DFT results

LaInAl₂N₄ (I-4, #82) | r2SCAN (remark: without LO-TO splitting) | highest phonon wavenumber at q = 0 (without LO–TO splitting) 696 cm⁻¹
Mo2Ru4AgAl (R-3m), -3.6% uniaxial strain along [0001] | PBEsol (remark: without LO-TO splitting) | highest phonon wavenumber at q = 0 (without LO–TO splitting) 405 cm⁻¹
Ta5Pt (C2/m) | PET-MAD-S 1.6 (machine-learned potential) (remark: without LO-TO splitting) | highest phonon wavenumber at q = 0 (without LO–TO splitting) 175 cm⁻¹
Fe6ZnGe (P4/mmm), +0.8% biaxial strain in the (001) plane | r2SCAN (remark: without LO-TO splitting) | highest phonon wavenumber at q = 0 (without LO–TO splitting) 308 cm⁻¹
TaW3Ru2 (Cmmm) | PET-OMat-S (machine-learned potential) (remark: without LO-TO splitting) | highest phonon wavenumber at q = 0 (without LO–TO splitting) 216 cm⁻¹
Cs₂PbF₆ (P-3m1, #164) | r2SCAN (remark: without LO-TO splitting) | highest phonon wavenumber at q = 0 (without LO–TO splitting) 500 cm⁻¹
PbRuTeO₆ (P312, #149), (0001) in-plane biaxial strain of +2%, no out-of-plane cell relaxation | PBEsol (remark: without LO-TO splitting) | highest phonon wavenumber at q = 0 (without LO–TO splitting) 622 cm⁻¹
KRbO (P4/nmm, #129) | PBEsol (remark: without LO-TO splitting) | highest phonon wavenumber at q = 0 (without LO–TO splitting) 343 cm⁻¹